Crystal, Space group, Case, Method, Remark, γ_surf [J m-2]
Ga3AlN4, R3m, "(11-20) surface, 6.3 Å film", optB88-vdW, doubtful: it includes the strain energy of another functional's geometry, 2.22
LaYBiTe, R3m, "(11-20) surface, 4.5 Å film", LDA, doubtful: it includes the strain energy of another functional's geometry, 0.89
(100) monoclinic In2GaTe3 surface, C2/m, 19.2 Å film, MACE-MPA-0 (machine-learned potential), -, 0.16
(110) tetragonal TaAu5 surface, P4/mmm, 8.2 Å film, LDA, doubtful: it includes the strain energy of another functional's geometry, 2.04
La3Zn2, I4/mmm, "(001) surface, 9.5 Å film", r2SCAN, -, 0.67
(110) CsCl-type CaPd surface, -, 9.8 Å film, PET-OMat-S (machine-learned potential), -, 0.63
InGa3AlSb5, Cm, "(010) surface, 6.6 Å film", PET-OMat-S (machine-learned potential), -, 0.45
(100) orthorhombic In3B2PAs4 surface, Imm2, 3.8 Å film, r2SCAN, -, 0.40